Calculated properties

formula, space group, method, result
trigonal BeHg5Se4Te2, No. 156, PET-OMAD-S (machine-learned potential), C44 12.46 GPa; ν_VRH 0.404; polycrystalline longitudinal sound velocity 2.821 km/s; shear sound speed (polycrystalline) 1.131 km/s; Debye temperature (elastic) 124.7 K
trigonal InGa5N3As3, No. 156, PET-MAD-S 1.6 (machine-learned potential), C44 39.25 GPa; ν_VRH 0.309; Vickers hardness (empirical model) 6.219 GPa; polycrystalline longitudinal sound velocity 5.061 km/s; shear sound speed (polycrystalline) 2.658 km/s; Debye temperature (elastic) 342.0 K
trigonal Pt3S4Se2, No. 156, rev-vdW-DF2, C44 33.25 GPa; ν_VRH 0.215
rhombohedral calcium palladium antimonide (CaPd2Sb), No. 166, PET-OMAD-S (machine-learned potential), C44 17.36 GPa; ν_VRH 0.278; polycrystalline longitudinal sound velocity 3.646 km/s; shear sound speed (polycrystalline) 2.022 km/s; Debye temperature (elastic) 243.2 K
cubic Rb4ClBr3, No. 221, hybrid DFT (HSE06), C44 4.53 GPa; ν_VRH 0.275; polycrystalline longitudinal sound velocity 2.690 km/s; shear sound speed (polycrystalline) 1.499 km/s; Debye temperature (elastic) 144.0 K
Ta4MoPd, P4/mmm, MACE-MPA-0 (machine-learned potential), C44 69.88 GPa; ν_VRH 0.374; polycrystalline longitudinal sound velocity 4.570 km/s; shear sound speed (polycrystalline) 2.050 km/s; Debye temperature (elastic) 266.1 K
hexagonal strontium gold phosphide (SrAuP), No. 187, PET-MAD-S 1.6 (machine-learned potential), C44 34.64 GPa; ν_VRH 0.237; polycrystalline longitudinal sound velocity 3.977 km/s; shear sound speed (polycrystalline) 2.335 km/s; Debye temperature (elastic) 270.2 K
tetragonal Ti-Ru-Pd-Ga compound TiRuPdGa, No. 119, PET-OMat-S (machine-learned potential), C44 88.04 GPa; ν_VRH 0.330; polycrystalline longitudinal sound velocity 5.466 km/s; shear sound speed (polycrystalline) 2.752 km/s; Debye temperature (elastic) 375.5 K
BaAl2TiO6, R-3, rigid-ion Morse (force field), C44 19.51 GPa; ν_VRH 0.305; polycrystalline longitudinal sound velocity 6.186 km/s; shear sound speed (polycrystalline) 3.274 km/s; Debye temperature (elastic) 455.2 K
cubic Ta-Ti-Ir compound Ta2TiIr, No. 225, rVV10, C44 78.54 GPa; ν_VRH 0.336; polycrystalline longitudinal sound velocity 4.637 km/s; shear sound speed (polycrystalline) 2.306 km/s; Debye temperature (elastic) 301.3 K
cubic Hf-Rh-Ni-Sn compound HfRhNiSn, No. 216, DFT-PBEsol, C44 67.86 GPa; isotropically averaged Drude plasma energy 3.664 eV; (ρλ)_avg over directions 13.37 10⁻¹⁶ Ω m²; ν_VRH 0.410
tetragonal Zr-Ag-Cd compound Zr2AgCd, No. 123, hybrid DFT (HSE06), C44 57.82 GPa